At the GGA-PBEsol level, a Zn atom occupying a Cd lattice site in B1 CdS (site fraction 1/16) shows a lattice parameter a of 5.393 Å, an avg. dopant–NN distance (6 neighbors) of 2.625 Å and a volumetric strain based on volume per atom of -0.659 %.
According to PBE+D3(BJ), ilmenite-type O3SnZn has a volume of 11.7 Å^3/atom.
According to GGA-PBE, a Pb atom occupying a Bi lattice site (site 1 of 2) in Bi2FeO6Sc (R3) (site fraction 1/6) has a lattice parameter a of 5.683 Å, a unit-cell parameter c of 14.14 Å, an avg. dopant–NN distance (6 neighbors) of 2.567 Å and a volumetric strain based on volume per atom of -2.858 %.
At the PBE+D3(BJ) level, a nanosheet of 2H-SSeW (P63mc) (3L) shows an energy of cleavage of 0.66 J/m^2.
According to GGA-PBE, CHf (10-10) (P63mc) (9.8 Å thick film) has a CBM depth below vacuum of 3.35 eV.
At the revTPSS level, a neutral interstitial Li atom in Ga3InO8Zn2 (R-3m) (pure-element reservoirs, 28-atom supercell) (remark: doubtful: it includes the strain energy of another functional's geometry) shows an E_form of -0.23 eV.
At the GGA-PBEsol level, HfO8Zr3 (I-42m) shows a highest zone-center phonon frequency of the computed cell of 691.2 cm-1 and a mixing energy relative to ZrO2 and HfO2 in the P42/nmc structure of 0.289 meV atom⁻¹.
At the PW91 level, a slab model of the (100) surface of AsMn2 (~7 Å thick) shows a N(E) within ~0.2 eV of EF of 0.714 states/eV per atom, a spin polarisation near the Fermi level of -0.68 % and a maximum spin magnetic moment on a single atom of 2.902 μB.